First-principles data

When SnSi3Ge4 [Pmm2] (+2% biaxial strain in the (001) plane) is calculated with DFT-r2SCAN (remark: without LO-TO splitting), the maximum zone-center phonon frequency (no LO-TO splitting) is 396 cm⁻¹. When TiCrNi2B2 [P-62m] is calculated with DFT-PBE, the largest atomic spin magnetic moment is 0.900 μ_B. When Cs3MnZn2F9 [P6_3/mmc] is calculated with PBE+U, the average volume per atom is 17.0 Å^3/atom. We ran MACE-MPA-0 (machine-learned potential) on NaFeSn2O6 [C2/c] (+1.6% biaxial strain in the (001) plane, other dimensions held) (remark: not the ground state) and found that its E(ε) − E(0) is 3.554 meV per atom and its mean in-plane stress (negative in compression) is 2.422 GPa.